Relaxed structures from a DFT study of F on P's site in Ga3AlP4 (P-43m)

They can include metastable forms and reference structures, such as a clean host or a free molecule. Learned potentials proposed many of the starting structures, and made any amorphous part.

A periodic cell (Al6FGa18P23, charge +2), relaxed in r2SCAN with forces of up to 0.29 eV/Å left:
48
Lattice="-5.4595 -5.4595 5.4595 -5.4595 5.4595 5.4595 -5.4595 0 -10.9189" pbc="T T T"
P -6.799 -1.337 -9.559
P -6.85 1.327 -6.809
Ga -7.988 -2.527 -5.692
Ga -8.227 2.736 -5.463
Al -10.881 -5.393 -5.426
Al -5.433 0.02 -5.436
F -9.874 -4.334 -4.442
P -6.818 -1.368 -4.071
P -9.554 1.36 -4.097
P -4.072 1.354 -4.072
Ga -10.916 2.735 -2.767
Ga -8.189 0.026 -2.736
Ga -2.706 -0.015 -2.704
Ga -5.436 2.706 -2.715
Ga -11.16 -2.525 -2.532
P -6.807 -4.068 -1.361
P -9.525 -1.373 -1.369
P -4.092 -1.359 -1.359
P -12.267 1.331 -1.393
P -6.821 1.36 -1.367
P -15.018 -1.335 -1.346
P -9.58 4.071 -1.346
Ga -8.193 -2.747 0.027
Al -10.887 0.022 0.013
Al -5.46 -0.002 0.005
Ga -8.156 2.715 0.024
P -12.255 -1.392 1.325
P -6.828 -1.368 1.356
P -9.529 1.36 1.374
P -4.11 1.381 1.372
P -6.814 4.109 1.367
Ga -5.481 -2.748 2.704
Ga -8.176 -0.015 2.739
Ga -2.747 -0.001 2.687
Ga -10.872 2.723 2.724
Ga -5.47 2.747 2.743
Ga -13.409 -0.248 2.957
P -6.809 -4.088 4.104
P -9.557 -1.364 4.091
P -4.136 -1.358 4.073
P -6.82 1.367 4.091
Ga -8.215 -2.755 5.437
Ga -8.163 2.749 5.441
Al -10.891 -0.001 5.474
Al -5.461 0.023 5.459
P -6.854 -1.354 6.784
P -9.54 1.396 6.81
Ga -8.233 0.006 8.171

A periodic cell (Al6FGa18P23), relaxed in r2SCAN with forces of up to 0.37 eV/Å left:
48
Lattice="-5.4595 -5.4595 5.4595 -5.4595 5.4595 5.4595 -5.4595 0 -10.9189" pbc="T T T"
Ga -8.259 -0.129 -8.079
P -6.895 1.32 -6.789
P -9.514 -1.575 -6.616
Al -5.396 -0.021 -5.542
Al -10.897 -0.05 -5.446
Ga -8.21 2.756 -5.43
Ga -8.058 -3.115 -5.107
F -10.673 -4.146 -4.154
P -6.722 -1.393 -4.135
P -9.546 1.347 -4.098
Ga -8.116 -0.028 -2.809
Ga -2.729 -0.012 -2.772
Ga -11.151 -2.693 -2.682
Ga -13.671 0.048 -2.68
Ga -10.867 2.758 -2.724
P -9.445 4.275 -1.59
P -9.483 -1.479 -1.5
P -4.044 -1.355 -1.356
P -12.198 1.342 -1.369
P -6.792 1.357 -1.411
P -15.054 -1.256 -1.246
Al -10.81 -0.069 -0.104
Ga -8.163 2.809 -0.131
Ga -8.125 -2.782 -0.043
Al -5.446 0.007 0.003
Al -0.191 0.063 0.091
P -9.534 -4.106 1.315
P -12.2 -1.363 1.29
P -6.797 -1.386 1.349
P -9.493 1.382 1.269
P -6.805 4.095 1.337
P -1.421 -1.418 1.415
P -4.105 1.338 1.444
Ga -13.507 0.341 2.339
Ga -10.89 -2.731 2.688
Ga -8.156 0.011 2.681
Ga -10.82 2.747 2.716
Ga -5.449 -2.731 2.777
Ga -5.459 2.777 2.781
P -12.196 1.375 4.042
P -6.882 -4.089 4.066
P -9.541 -1.361 4.064
P -6.798 1.341 4.102
Al -10.9 -0.009 5.434
Ga -8.239 -2.759 5.461
Ga -8.188 2.689 5.465
P -6.91 -1.339 6.814
P -9.576 1.364 6.838

A periodic cell (Al6FGa18P23, charge -2), relaxed in r2SCAN with forces of up to 0.51 eV/Å left:
48
Lattice="-5.4595 -5.4595 5.4595 -5.4595 5.4595 5.4595 -5.4595 0 -10.9189" pbc="T T T"
Ga -8.209 -0.079 -8.077
P -6.864 1.358 -6.778
P -9.459 -1.55 -6.648
Al -5.46 -0.013 -5.497
Al -10.862 -0.095 -5.404
Ga -8.162 2.767 -5.412
Ga -8.033 -3.083 -5.124
F -10.519 -4.217 -4.776
P -6.739 -1.344 -4.059
P -9.522 1.363 -4.089
P -12.303 4.063 -4.068
P -12.12 -1.532 -4.009
Ga -2.825 0.014 -2.835
Ga -5.408 -2.689 -2.68
Ga -13.535 -0.072 -2.744
Ga -8.137 0.013 -2.721
Ga -10.852 2.747 -2.714
Ga -10.549 -3.104 -2.598
P -9.5 4.242 -1.49
P -6.808 -4.032 -1.362
P -15.011 -1.35 -1.357
P -12.198 1.35 -1.398
P -6.79 1.402 -1.363
P -9.475 -1.322 -1.312
P -4.048 -1.343 -1.331
Al -0.243 -0.086 -0.187
Ga -8.224 2.791 -0.083
Ga -8.11 -2.668 0.039
Al -10.895 -0.016 0.01
Al -5.432 0.033 0.014
P -9.604 -4.027 1.302
P -6.84 4.091 1.347
P -6.741 -1.339 1.423
P -12.384 -1.205 1.409
P -4.066 1.344 1.41
P -9.532 1.401 1.364
Ga -13.914 0.771 2.457
Ga -10.971 -2.636 2.69
Ga -8.162 0.028 2.74
Ga -5.453 2.725 2.739
Ga -5.387 -2.758 2.79
P -6.949 -4.101 3.951
P -9.535 -1.354 4.111
P -6.774 1.331 4.143
Al -10.939 0.008 5.438
Ga -8.133 -2.736 5.491
Ga -8.174 2.694 5.489
P -9.526 1.306 6.835

A periodic cell (Al6FGa18P23, charge -1, atomic moments summing to 0.5 μB), relaxed in r2SCAN with forces of up to 0.51 eV/Å left:
48
Lattice="-5.4595 -5.4595 5.4595 -5.4595 5.4595 5.4595 -5.4595 0 -10.9189" pbc="T T T"
Ga -8.204 -0.068 -8.099
P -6.842 1.355 -6.793
P -9.479 -1.521 -6.665
Al -5.456 -0.012 -5.489
Al -10.872 -0.069 -5.415
Ga -8.168 2.772 -5.422
Ga -8.082 -2.988 -5.184
F -10.455 -4.227 -4.708
P -6.752 -1.363 -4.058
P -9.522 1.36 -4.087
P -12.308 4.061 -4.068
P -12.156 -1.49 -4.028
Ga -2.809 0.013 -2.812
Ga -10.671 -2.963 -2.663
Ga -13.563 -0.049 -2.724
Ga -8.137 0.011 -2.725
Ga -10.862 2.755 -2.718
P -9.502 4.25 -1.49
P -15.016 -1.347 -1.353
P -12.213 1.352 -1.368
P -6.796 1.397 -1.363
P -6.783 -4.056 -1.345
P -9.471 -1.353 -1.334
P -4.055 -1.352 -1.341
Al -0.217 -0.074 -0.148
Ga -8.2 2.805 -0.078
Ga -8.115 -2.704 0.035
Al -10.882 -0.019 0.003
Al -5.438 0.019 0.01
P -9.602 -4.039 1.321
P -9.517 1.398 1.348
P -6.755 -1.354 1.408
P -12.356 -1.223 1.396
P -4.074 1.342 1.407
P -6.831 4.098 1.358
Ga -13.824 0.596 2.493
Ga -10.959 -2.645 2.711
Ga -8.157 0.019 2.732
Ga -5.456 2.724 2.741
Ga -5.404 -2.757 2.781
Ga -10.863 2.745 2.773
P -6.929 -4.103 3.981
P -9.529 -1.354 4.112
P -6.782 1.335 4.134
Ga -8.149 -2.744 5.486
Al -10.915 -0.001 5.459
Ga -8.178 2.696 5.48
P -9.522 1.321 6.845

A periodic cell (Al6FGa18P23, charge +1, atomic moments summing to 0.4 μB), relaxed in r2SCAN with forces of up to 0.39 eV/Å left:
48
Lattice="-5.4595 -5.4595 5.4595 -5.4595 5.4595 5.4595 -5.4595 0 -10.9189" pbc="T T T"
P -9.566 -1.426 -6.782
P -6.863 1.32 -6.819
Ga -8.033 -2.701 -5.523
Al -5.418 0.006 -5.485
Ga -8.208 2.739 -5.468
F -10.395 -4.179 -4.157
P -6.767 -1.365 -4.105
P -9.54 1.346 -4.116
Ga -8.163 -0.009 -2.767
Ga -10.885 2.734 -2.765
Ga -11.093 -2.705 -2.709
Ga -2.722 -0.019 -2.738
Ga -5.434 2.701 -2.742
P -9.526 -1.447 -1.461
P -4.081 -1.37 -1.368
P -12.226 1.337 -1.402
P -6.813 1.349 -1.387
P -9.523 4.124 -1.425
P -15.041 -1.273 -1.273
Al -10.862 -0.039 -0.057
Ga -8.168 -2.753 -0.02
Al -5.452 -0.001 0
Ga -8.156 2.737 -0.03
Al -0.097 0.087 0.095
P -9.524 -4.105 1.346
P -12.223 -1.402 1.306
P -6.817 -1.38 1.346
P -9.523 1.348 1.319
P -1.389 -1.387 1.383
P -4.109 1.375 1.394
P -6.811 4.098 1.357
Ga -5.465 -2.748 2.72
Ga -13.472 -0.065 2.746
Ga -8.169 -0.007 2.709
Ga -2.77 -0.044 2.737
Ga -10.864 2.717 2.703
Ga -5.458 2.773 2.771
P -6.845 -4.085 4.081
P -9.553 -1.365 4.068
P -12.232 1.377 4.08
P -6.815 1.36 4.09
Ga -8.228 -2.747 5.436
Ga -8.188 2.713 5.448
Al -10.898 -0.016 5.454
Al -5.46 -0.006 5.458
P -6.873 -1.358 6.79
P -9.553 1.361 6.824
Ga -8.213 0.008 8.205

A periodic cell (Al6FGa18P23, charge +2), relaxed in r2SCAN with forces of up to 0.31 eV/Å left:
48
Lattice="-5.4595 -5.4595 5.4595 -5.4595 5.4595 5.4595 -5.4595 0 -10.9189" pbc="T T T"
P -6.849 1.308 -6.804
Ga -7.943 -2.483 -5.72
Ga -8.226 2.714 -5.464
Al -5.42 0.02 -5.421
Al -10.855 5.434 -5.366
F -9.739 -4.678 -4.239
P -6.817 -1.355 -4.064
P -9.564 1.353 -4.093
P -4.066 1.354 -4.051
Ga -10.931 2.716 -2.755
Ga -8.199 0.029 -2.728
Ga -2.698 -0.022 -2.675
Ga -5.452 2.708 -2.711
Ga -11.199 -2.489 -2.477
P -6.863 -4.088 -1.397
P -9.533 -1.364 -1.351
P -4.105 -1.374 -1.352
P -12.286 1.317 -1.386
P -6.828 1.357 -1.357
P -9.598 4.066 -1.351
Ga -8.197 -2.754 0.03
Al -10.907 0.016 0.029
Al -5.472 -0.019 0.012
Ga -8.177 2.714 0.018
P -12.277 -1.401 1.328
P -6.834 -1.385 1.372
P -9.547 1.359 1.377
P -4.125 1.368 1.373
P -6.833 4.097 1.37
Ga -5.491 -2.77 2.726
Ga -8.192 -0.023 2.737
Ga -2.757 -0.007 2.686
Ga -10.896 2.712 2.733
Ga -5.488 2.73 2.74
Ga -13.548 -0.19 2.836
P -9.564 -1.374 4.098
P -4.144 -1.362 4.081
P -6.838 1.353 4.095
P -4.107 4.09 4.108
P -6.774 -4.116 4.169
Ga -8.195 2.719 5.449
Ga -8.221 -2.767 5.451
Al -10.937 -0.016 5.45
Al -5.473 0.018 5.467
P -6.867 -1.355 6.797
P -9.581 1.372 6.805
P -6.836 4.078 6.833
Ga -8.264 0.003 8.175

A periodic cell (Al6FGa18P23, charge +1, atomic moments summing to 0.4 μB), relaxed in r2SCAN with forces of up to 0.39 eV/Å left:
48
Lattice="-5.4595 -5.4595 5.4595 -5.4595 5.4595 5.4595 -5.4595 0 -10.9189" pbc="T T T"
Al -5.529 0.057 -10.813
P -6.852 -1.388 -9.521
P -9.547 -1.408 -6.773
P -6.847 1.332 -6.801
Ga -8.058 -2.696 -5.48
Al -5.409 0.02 -5.454
Al -10.903 0.002 -5.45
Ga -8.203 2.746 -5.448
F -10.239 -4.337 -4.141
P -6.767 -1.349 -4.089
P -9.537 1.358 -4.097
Ga -8.156 0.009 -2.751
Ga -13.667 0.02 -2.697
Ga -2.706 -0.01 -2.707
Ga -10.893 2.737 -2.743
Ga -5.439 2.719 -2.72
Ga -11.089 -2.631 -2.618
P -9.506 -1.403 -1.403
P -12.237 1.359 -1.373
P -6.811 1.362 -1.364
P -9.533 4.128 -1.398
P -4.079 -1.356 -1.346
P -15.028 -1.287 -1.275
Ga -8.161 -2.746 0.015
Al -10.871 -0.006 -0.021
Al -5.449 0.011 0.022
Ga -8.156 2.746 -0.008
P -12.238 -1.376 1.332
P -9.517 -4.091 1.381
P -6.808 -1.369 1.371
P -9.523 1.368 1.35
P -4.1 1.388 1.404
P -6.806 4.106 1.375
Ga -5.454 -2.737 2.744
Ga -8.166 0.003 2.728
Ga -2.76 -0.026 2.745
Ga -10.867 2.74 2.725
Ga -13.504 -0.047 2.772
Ga -5.453 2.773 2.782
P -6.824 -4.078 4.115
P -9.549 -1.354 4.09
P -12.239 1.392 4.094
P -6.809 1.364 4.108
Ga -8.215 -2.736 5.457
Al -10.899 -0.004 5.471
Ga -8.186 2.718 5.46
P -6.85 -1.351 6.813
P -9.549 1.372 6.839

A periodic cell (Al6FGa18P23, charge +1, atomic moments summing to 0.4 μB), relaxed in r2SCAN with forces of up to 0.34 eV/Å left:
48
Lattice="-5.4595 -5.4595 5.4595 -5.4595 5.4595 5.4595 -5.4595 0 -10.9189" pbc="T T T"
P -9.522 -1.348 -6.833
P -6.789 1.335 -6.835
Ga -8.152 -2.666 -5.452
Al -10.879 0.026 -5.489
Ga -8.177 2.718 -5.482
Al -5.391 0.029 -5.438
Al -10.836 5.397 -5.351
F -9.778 -4.84 -4.081
P -6.777 -1.328 -4.105
P -9.527 1.364 -4.105
P -12.286 4.06 -4.087
Ga -8.139 0.03 -2.751
Ga -2.659 0.013 -2.681
Ga -10.914 2.713 -2.738
Ga -11.088 -2.501 -2.558
P -6.839 -4.074 -1.428
P -14.985 -1.353 -1.359
P -4.07 -1.357 -1.369
P -9.49 -1.339 -1.365
P -12.283 1.383 -1.357
P -6.788 1.377 -1.368
P -9.561 4.079 -1.361
Ga -8.151 -2.732 0.013
Al -10.894 0.04 -0.014
Al -5.427 0.006 0.001
Ga -8.146 2.735 0.002
P -12.243 -1.378 1.311
P -9.489 -4.077 1.391
P -6.784 -1.369 1.364
P -9.524 1.378 1.358
P -4.076 1.389 1.361
P -6.802 4.118 1.361
Ga -10.881 -2.722 2.734
Ga -5.428 -2.731 2.744
Ga -8.154 0.005 2.713
Ga -2.718 -0.001 2.697
Ga -10.883 2.755 2.704
Ga -5.446 2.751 2.725
Ga -13.573 -0.143 2.77
P -9.522 -1.348 4.081
P -6.804 1.378 4.081
P -6.718 -4.101 4.177
Ga -8.174 -2.739 5.444
Al -10.915 0.004 5.427
Ga -8.181 2.722 5.443
P -6.822 -1.321 6.782
P -9.557 1.373 6.804
Ga -8.196 0.035 8.191

A periodic cell (Al6FGa18P23, charge -1, atomic moments summing to 0.5 μB), relaxed in r2SCAN with forces of up to 0.35 eV/Å left:
48
Lattice="-5.4595 -5.4595 5.4595 -5.4595 5.4595 5.4595 -5.4595 0 -10.9189" pbc="T T T"
P -6.84 -1.373 -9.529
Ga -8.118 0.066 -8.152
P -6.644 1.47 -6.959
P -9.523 -1.264 -6.805
Al -5.443 0.085 -5.476
Ga -8.099 2.692 -5.543
Al -10.809 5.336 -5.372
Ga -8.49 -2.703 -5.143
P -6.818 -1.261 -4.113
P -12.232 -1.249 -4.099
P -9.518 1.435 -4.097
Ga -10.566 -2.712 -3.092
Ga -5.455 -2.64 -2.786
Ga -13.6 0.075 -2.719
Ga -8.138 0.091 -2.713
Ga -2.638 0.069 -2.67
Ga -10.966 2.691 -2.685
P -6.86 -4.043 -1.452
P -14.951 -1.358 -1.404
P -9.53 -1.278 -1.399
P -4.079 -1.308 -1.375
P -6.773 1.444 -1.335
P -9.575 4.081 -1.328
P -12.4 1.475 -1.243
Al -10.927 0.07 -0.058
Ga -8.189 -2.651 -0.033
Al -5.42 0.055 0.013
Ga -8.166 2.772 0.037
P -12.2 -1.39 1.314
P -9.476 -4.055 1.376
P -6.797 -1.322 1.362
F -15.027 0.139 1.351
P -9.552 1.4 1.356
P -4.04 1.411 1.36
P -6.788 4.163 1.362
Ga -10.843 -2.702 2.738
Ga -8.172 0.052 2.718
Ga -5.421 2.774 2.697
Ga -5.407 -2.65 2.763
Ga -13.557 -0.209 2.777
P -9.512 -1.312 4.104
P -6.817 1.445 4.061
P -6.681 -4.056 4.211
Al -10.918 0.072 5.425
Al -5.445 0.104 5.437
Ga -8.194 2.773 5.449
Ga -8.118 -2.648 5.497
P -9.558 1.422 6.818

A periodic cell (Al6FGa18P23, charge -1, atomic moments summing to 0.5 μB), relaxed in r2SCAN with forces of up to 0.57 eV/Å left:
48
Lattice="-5.4595 -5.4595 5.4595 -5.4595 5.4595 5.4595 -5.4595 0 -10.9189" pbc="T T T"
Ga -8.163 -0.047 -8.1
P -6.808 1.367 -6.777
P -9.452 -1.488 -6.673
Al -5.439 -0.002 -5.46
Al -10.843 -0.057 -5.4
Ga -8.142 2.777 -5.409
Ga -8.062 -2.935 -5.211
F -10.235 -4.278 -4.826
P -9.5 1.373 -4.068
P -12.259 4.089 -4.071
P -12.094 -1.509 -4.015
P -6.736 -1.349 -4.029
Ga -2.787 0.023 -2.792
Ga -13.515 -0.063 -2.723
Ga -8.125 0.022 -2.696
Ga -10.844 2.767 -2.703
Ga -10.583 -2.992 -2.632
P -14.977 -1.372 -1.375
P -12.192 1.355 -1.355
P -9.489 4.243 -1.447
P -6.766 -4.043 -1.32
P -9.453 -1.34 -1.299
P -4.03 -1.347 -1.324
P -6.772 1.407 -1.348
Ga -8.174 2.807 -0.052
Al -10.868 -0.007 0.033
Al -5.411 0.027 0.019
Ga -8.089 -2.686 0.066
P -9.582 -4.024 1.344
P -6.722 -1.34 1.43
P -12.362 -1.194 1.422
P -4.042 1.347 1.406
P -9.494 1.405 1.372
P -6.807 4.108 1.375
Ga -13.856 0.609 2.566
Ga -10.945 -2.622 2.728
Ga -5.431 2.716 2.738
Ga -5.366 -2.751 2.789
Ga -8.129 0.028 2.755
Ga -10.843 2.751 2.792
P -6.896 -4.091 3.994
P -9.503 -1.342 4.13
P -6.754 1.346 4.15
Al -5.616 5.378 5.276
Ga -8.115 -2.732 5.499
Al -10.891 0.011 5.477
Ga -8.145 2.71 5.499
P -9.482 1.321 6.859

A periodic cell (Al6FGa18P23, charge -2), relaxed in r2SCAN with forces of up to 0.63 eV/Å left:
48
Lattice="-5.4595 -5.4595 5.4595 -5.4595 5.4595 5.4595 -5.4595 0 -10.9189" pbc="T T T"
Ga -8.19 -0.077 -8.089
P -6.855 1.354 -6.773
P -9.441 -1.545 -6.652
Al -5.435 -0.008 -5.499
Al -10.854 -0.1 -5.41
Ga -8.162 2.75 -5.413
Ga -8.002 -3.032 -5.144
F -10.236 -4.457 -4.852
P -6.719 -1.319 -4.055
P -9.527 1.354 -4.086
P -12.113 -1.541 -4.015
Ga -8.497 -4.556 -3.07
Ga -2.807 0.013 -2.817
Ga -5.406 -2.693 -2.683
Ga -13.543 -0.085 -2.746
Ga -8.139 0.013 -2.717
Ga -10.859 2.742 -2.71
Ga -10.585 -3.038 -2.579
P -9.504 4.247 -1.506
P -6.82 -4.029 -1.374
P -12.204 1.337 -1.397
P -6.793 1.4 -1.358
P -4.042 -1.354 -1.333
P -9.474 -1.313 -1.293
Ga -8.236 2.799 -0.092
Ga -8.103 -2.672 0.046
Al -10.905 -0.022 0.024
Al -5.435 0.014 0.003
P -9.587 -4.028 1.315
P -6.841 4.085 1.342
P -6.732 -1.35 1.432
P -12.4 -1.21 1.403
P -4.063 1.316 1.392
P -9.534 1.398 1.361
Ga -10.983 -2.64 2.681
Ga -8.167 0.016 2.735
Ga -5.459 2.687 2.703
Ga -5.373 -2.769 2.795
P -6.919 -4.11 3.983
P -4.087 4.039 4.048
P -9.538 -1.365 4.108
P -6.774 1.314 4.134
Al -5.681 5.282 5.227
Al -10.95 0.003 5.424
Ga -8.138 -2.748 5.494
Ga -8.177 2.675 5.484
P -9.53 1.291 6.829
P -6.849 4.044 6.842

A periodic cell (Al6FGa18P23, charge -2), relaxed in r2SCAN with forces of up to 0.21 eV/Å left:
48
Lattice="-5.4595 -5.4595 5.4595 -5.4595 5.4595 5.4595 -5.4595 0 -10.9189" pbc="T T T"
P -6.75 -1.189 -9.577
Ga -8.199 0.024 -8.167
P -6.879 1.409 -6.789
Ga -8.572 -3.006 -5.485
Ga -8.248 2.78 -5.476
Al -5.566 -0.007 -5.425
Al -10.573 -4.875 -5.056
P -6.978 -1.454 -4.17
P -4.084 1.322 -4.082
P -9.584 1.411 -4.093
Ga -11.01 -3.029 -3.094
Ga -5.513 -2.684 -2.792
Ga -8.247 -0.039 -2.758
Ga -10.968 2.772 -2.754
Ga -2.667 0.042 -2.651
Ga -5.422 2.689 -2.73
P -9.671 -1.472 -1.514
P -6.859 -4.062 -1.381
P -4.125 -1.332 -1.37
P -12.301 1.415 -1.395
P -6.858 1.362 -1.376
P -15.072 -1.181 -1.251
P -9.594 4.042 -1.252
Al -10.934 -0.013 -0.112
Ga -8.294 -2.698 -0.05
Al -5.477 0.049 0.016
Ga -8.188 2.706 0.07
P -12.193 -1.426 1.341
P -6.897 -1.33 1.324
P -9.596 1.337 1.358
P -4.109 1.43 1.384
P -6.811 4.132 1.385
F -14.827 -0.115 1.551
Ga -5.518 -2.651 2.726
Ga -8.21 0.041 2.745
Ga -5.415 2.84 2.8
Ga -13.457 -0.304 2.939
P -9.59 -1.328 4.094
P -4.152 -1.289 4.064
P -6.848 1.447 4.093
P -6.759 -4.026 4.184
Ga -8.204 -2.666 5.453
Al -10.92 0.064 5.474
Al -5.5 0.053 5.452
Ga -8.152 2.85 5.504
P -6.885 -1.288 6.807
P -9.565 1.453 6.83
Ga -8.213 0.03 8.203

A periodic cell (Al6FGa18P23, charge -2), relaxed in r2SCAN with forces of up to 0.28 eV/Å left:
48
Lattice="-5.4595 -5.4595 5.4595 -5.4595 5.4595 5.4595 -5.4595 0 -10.9189" pbc="T T T"
P -6.689 -1.165 -9.586
Ga -8.144 0.05 -8.182
P -6.824 1.431 -6.806
Ga -8.541 -2.975 -5.503
Ga -8.197 2.79 -5.487
Al -5.514 0.015 -5.438
Al -10.535 -4.843 -5.061
P -6.931 -1.429 -4.184
P -9.538 1.432 -4.102
Ga -10.967 -2.994 -3.113
Ga -5.467 -2.662 -2.804
Ga -8.198 -0.016 -2.77
Ga -10.92 2.788 -2.758
Ga -13.623 0.059 -2.718
Ga -2.613 0.064 -2.667
P -9.623 -1.453 -1.53
P -6.802 -4.041 -1.387
P -4.074 -1.307 -1.384
P -12.254 1.44 -1.393
P -6.805 1.383 -1.389
P -15.015 -1.162 -1.253
P -9.542 4.064 -1.268
Ga -8.241 -2.677 -0.064
Al -10.883 0.007 -0.121
Al -5.424 0.072 0.005
Ga -8.139 2.726 0.055
P -12.143 -1.413 1.328
P -6.847 -1.306 1.313
P -9.547 1.362 1.345
P -9.489 -4.116 1.364
P -4.055 1.455 1.372
P -6.756 4.151 1.373
F -14.732 0.027 1.56
Ga -10.827 -2.75 2.718
Ga -5.468 -2.626 2.716
Ga -8.165 0.063 2.73
Ga -5.361 2.862 2.794
Ga -13.386 -0.295 2.939
P -4.105 -1.253 4.046
P -9.543 -1.302 4.083
P -6.801 1.469 4.078
P -6.713 -4.001 4.173
Ga -8.157 -2.638 5.439
Al -5.455 0.079 5.441
Al -10.865 0.093 5.469
Ga -8.099 2.874 5.489
P -6.842 -1.256 6.796
P -9.51 1.481 6.825

A periodic cell (Al6FGa18P23, charge +2), relaxed in r2SCAN with forces of up to 0.46 eV/Å left:
48
Lattice="-5.4595 -5.4595 5.4595 -5.4595 5.4595 5.4595 -5.4595 0 -10.9189" pbc="T T T"
P -6.855 1.322 -6.833
Ga -7.918 -2.475 -5.754
Al -5.424 0.03 -5.463
Ga -8.223 2.73 -5.483
Al -10.981 -5.355 -5.361
F -10.244 -4.185 -4.181
P -6.789 -1.363 -4.093
P -9.544 1.344 -4.117
Ga -8.19 -0.003 -2.75
Ga -10.898 2.724 -2.792
Ga -11.079 -2.708 -2.72
Ga -2.72 -0.023 -2.72
Ga -5.432 2.692 -2.731
P -9.54 -1.443 -1.446
P -4.097 -1.373 -1.373
P -12.248 1.324 -1.412
P -6.823 1.346 -1.385
P -9.571 4.064 -1.364
P -15.04 -1.278 -1.281
Ga -8.188 -2.747 -0.003
Al -10.872 -0.026 -0.039
Al -5.461 -0.005 0
Ga -8.152 2.7 0.012
P -12.244 -1.409 1.304
P -6.829 -1.376 1.345
P -9.527 1.329 1.338
P -9.524 -4.105 1.363
P -1.381 -1.366 1.372
P -4.122 1.391 1.376
P -6.819 4.099 1.364
Ga -5.49 -2.766 2.696
Ga -8.173 -0.02 2.727
Ga -2.771 -0.005 2.694
Ga -10.863 2.698 2.695
Ga -5.467 2.771 2.77
Ga -13.364 -0.284 2.968
P -6.84 -4.085 4.096
P -9.569 -1.363 4.075
P -4.152 -1.374 4.074
P -12.251 1.38 4.089
P -6.825 1.365 4.088
Ga -8.236 -2.741 5.428
Ga -8.188 2.726 5.438
Al -10.894 -0.013 5.473
Al -5.479 0.01 5.461
P -6.867 -1.37 6.782
P -9.546 1.371 6.817
Ga -8.23 -0.011 8.182

A periodic cell (Al6FGa18P23, charge -2), relaxed in r2SCAN with forces of up to 0.51 eV/Å left:
48
Lattice="-5.4595 -5.4595 5.4595 -5.4595 5.4595 5.4595 -5.4595 0 -10.9189" pbc="T T T"
Ga -8.175 -0.072 -8.108
P -6.683 1.419 -7.003
P -9.5 -1.476 -6.653
Al -5.458 -0.003 -5.57
Ga -8.107 2.674 -5.548
Ga -8.47 -3.018 -4.643
F -10.267 -4.951 -4.311
P -6.809 -1.333 -4.091
P -9.526 1.373 -4.119
Ga -10.593 -2.606 -3.044
Ga -2.728 0.027 -2.75
Ga -5.429 -2.655 -2.724
Ga -13.61 0.064 -2.67
Ga -8.128 0.051 -2.724
Ga -10.929 2.703 -2.703
P -9.486 4.247 -1.563
P -6.761 -4.047 -1.359
P -4.074 -1.328 -1.351
P -6.787 1.425 -1.356
P -9.495 -1.279 -1.342
P -12.35 1.442 -1.238
Ga -8.229 2.829 -0.099
Ga -8.162 -2.706 -0.015
Al -10.913 0.035 -0.042
Al -5.463 0.017 0.008
P -9.548 -4.107 1.317
P -12.222 -1.398 1.293
P -9.559 1.433 1.331
P -6.842 4.103 1.342
P -6.808 -1.355 1.39
P -4.086 1.327 1.391
Ga -13.511 0.317 2.36
Ga -10.887 -2.718 2.692
Ga -8.196 0.044 2.695
Ga -5.467 2.721 2.689
Ga -5.428 -2.692 2.797
P -6.837 -4.094 4.108
P -9.543 -1.35 4.084
P -6.832 1.374 4.078
P -4.09 4.056 4.058
Al -5.451 -0.003 5.441
Al -5.671 5.192 5.358
Ga -8.184 -2.713 5.505
Al -10.932 0.005 5.453
Ga -8.282 2.644 5.458
P -6.854 -1.286 6.83
P -6.957 3.942 6.835
P -9.619 1.335 6.861

A periodic cell (Al6FGa18P23, charge +1, atomic moments summing to 0.4 μB), relaxed in r2SCAN with forces of up to 0.42 eV/Å left:
48
Lattice="-5.4595 -5.4595 5.4595 -5.4595 5.4595 5.4595 -5.4595 0 -10.9189" pbc="T T T"
P -9.561 -1.392 -6.804
P -6.838 1.328 -6.811
Ga -8.046 -2.648 -5.543
Al -10.9 0.016 -5.462
Al -5.419 0 -5.46
Ga -8.199 2.747 -5.453
F -10.073 -4.331 -4.429
P -6.782 -1.358 -4.078
P -9.54 1.365 -4.097
P -12.282 4.092 -4.093
Ga -8.162 0.019 -2.746
Ga -2.725 -0.013 -2.736
Ga -10.897 2.745 -2.747
Ga -11.113 -2.552 -2.55
P -6.787 -4.074 -1.35
P -9.5 -1.374 -1.37
P -4.078 -1.361 -1.359
P -12.245 1.346 -1.379
P -6.809 1.366 -1.366
P -9.53 4.117 -1.393
P -15.019 -1.329 -1.332
Ga -8.164 -2.751 0.026
Al -10.887 0.004 0.008
Al -5.449 0.002 0.004
Al -0.054 0.033 0.005
Ga -8.166 2.738 -0.009
P -12.254 -1.373 1.349
P -9.543 -4.095 1.37
P -6.807 -1.363 1.366
P -9.523 1.367 1.361
P -4.092 1.367 1.38
P -6.812 4.096 1.367
Ga -10.902 -2.736 2.737
Ga -5.46 -2.747 2.724
Ga -8.175 -0.008 2.733
Ga -2.741 -0.026 2.719
Ga -10.877 2.723 2.734
Ga -5.453 2.744 2.743
Ga -13.526 -0.035 2.781
P -6.837 -4.089 4.08
P -9.548 -1.361 4.098
P -6.81 1.365 4.094
Ga -8.206 -2.752 5.446
Al -10.902 -0.005 5.471
Ga -8.179 2.722 5.453
P -6.835 -1.355 6.79
P -9.544 1.368 6.827
Ga -8.204 0.008 8.196
